First-principles data

Crystal; Symmetry; Case; Theory; d_min(Sb–Sb) [angstrom]
triclinic Ge7SbSSe6Te; #1; middle pair; r2SCAN+rVV10; 4.370
triclinic Ge6Si9Sb; #1; middle pair; DFT (r2SCAN); 3.868
triclinic Mg2Cu4Si2S2SbTe5; #1; close pair; DFT (r2SCAN); 3.552
monoclinic Co17Sb; #12; middle pair; DFT (r2SCAN); 3.601